First-principles data

| formula | method | remark | E_seg relative to the most stable bulk Rh site (negative = bound) [eV] |
|---|---|---|---|
| N diffusion along the Σ11 (113)[1-10] symmetric tilt grain boundary in fcc Rh | PBEsol | the same calculation in r2SCAN missed its lab check | -0.48 |